Computed values

B3LYP-D4/C-PCM with no outer waters predicts that [Y(C6H5O7)(H2O)5] in aqueous solution (dodecahedral, singlet, ligand bound by 1 alcohol OH and 2 carboxyl O, protonated at coordinated alcohol O; ligand, in any protonation state: citrate) has a shortest Y–O bond distance to the ligand's carboxyl O of 2.294 Å, a maximum Y–O(carboxyl) bond distance of 2.299 Å, a bond length from Y to the ligand's alcohol OH of 2.382 Å, a shortest yttrium–water bond length of 2.402 Å and a longest Y–OH2 bond length of 2.458 Å.